- Au4NiCd (P4/mmm): MS-B86bl (remark: doubtful: it includes the strain energy of another functional's geometry) formation energy -0.03 eV per atom